Simulation summary

Crystal	Case	Theory	Remark	Result
Te in place of Si at the interface of C49-TiSi2(021) on Si(110)	0.6×10¹⁴ per cm²	r2SCAN meta-GGA	the contact is strongly strained; the reference site may not be converged; an idealized interface; this method failed its lab check	segregation energy (from the interior of Si) -2.47 eV; segregation energy (from the interior of C49-TiSi2) -2.00 eV
Mo replacing Ti at the interface between C49-TiSi$_{2}$(010) and Si(001)	1.69×10¹⁴ per cm²	HSE06 hybrid DFT	the contact is strongly strained; an idealized interface; the same calculation in r2SCAN failed its lab check	segregation energy (from the interior of C49-TiSi2) -0.88 eV
interfacial Pt_Ni in NiSi(001)/Si(001)	1.12×10¹⁴ per cm²	HSE06 hybrid DFT	the contact is strongly strained; an idealized interface; the same calculation in r2SCAN failed its lab check	segregation energy (from the interior of NiSi) -0.28 eV
Co in place of Ti at the interface of C54-TiSi2(111) on Si(001)	1.12×10¹⁴ per cm²	HSE06 hybrid DFT	an idealized interface; the same calculation in r2SCAN failed its lab check	segregation energy (from the interior of C54-TiSi2) -1.60 eV; shift of the electron barrier (doped less clean) 0.16 eV
Ge in place of Si at the interface of NiSi2(111) on Si(111), type A	1.95×10¹⁴ per cm²	HSE06 hybrid DFT	an idealized interface; the same calculation in r2SCAN failed its lab check	segregation energy (from the interior of Si) -0.01 eV; segregation energy (from the interior of NiSi2) -0.39 eV; partition energy (inside NiSi2 less inside Si) 0.38 eV; shift of the electron barrier (doped less clean) -0.01 eV
type-B NiSi$_{2}$(111)/Si(111) interface with S substituted for Si	0.49×10¹⁴ per cm²	r2SCAN meta-GGA	an idealized interface; this method failed its lab check	segregation energy (from the interior of Si) -1.26 eV; segregation energy (from the interior of NiSi2) -1.22 eV; shift of the electron barrier (doped less clean) -0.08 eV
H_i at the CoSi$_{2}$(111)/Si(111) interface, type B	1.95×10¹⁴ per cm²	r2SCAN meta-GGA	the contact is strongly strained; a lone dopant may differ; an idealized interface; this method failed its lab check	segregation energy (from the interior of Si) -1.22 eV; segregation energy (from the interior of CoSi2) -0.37 eV; partition energy (inside CoSi2 less inside Si) -0.85 eV
N in place of P at the interface of In0.5Al0.5P on In0.5Ga0.5P(001)	1.55×10¹⁴ per cm²	r2SCAN meta-GGA	-	segregation energy (from the interior of In0.5Ga0.5P) -0.63 eV; segregation energy (from the interior of In0.5Al0.5P) -0.01 eV; partition energy (inside In0.5Al0.5P less inside In0.5Ga0.5P) -0.62 eV; shift of the band offsets (In0.5Al0.5P less In0.5Ga0.5P) 0.00 eV